Computed values

barium selenite (BaSeO₃) (P2₁/m) | DD-r²SCANH with spin-orbit coupling | DD-r2SCANH minimum direct gap minus fundamental gap 0.00 eV
I1 Se2 Tl5 (I4/mcm) | DD-r²SCANH with spin-orbit coupling | DD-r2SCANH minimum direct gap minus fundamental gap 0.00 eV
HfMoO4(TeO3) (P-1) | DD-r²SCANH with spin-orbit coupling | DD-r2SCANH minimum direct gap minus fundamental gap 0.05 eV
As1 Ga1 O3 (P3̄1c) | DD-r²SCANH with spin-orbit coupling | DD-r2SCANH minimum direct gap minus fundamental gap 0.12 eV
Rb2TiSb2S6 (P-3) | DD-r²SCANH with spin-orbit coupling | DD-r2SCANH minimum direct gap minus fundamental gap 0.06 eV
Li1 Ni2 Sb2 Ta1 (I4̄2d) | DD-r²SCANH with spin-orbit coupling | DD-r2SCANH minimum direct gap minus fundamental gap 0.14 eV
Bi4 Cl5 O8 Y3 (P4mm) | DD-r²SCANH with spin-orbit coupling | DD-r2SCANH minimum direct gap minus fundamental gap 1.00 eV
LiCuO2 (C2/m) | DD-r²SCANH with spin-orbit coupling | DD-r2SCANH minimum direct gap minus fundamental gap 0.46 eV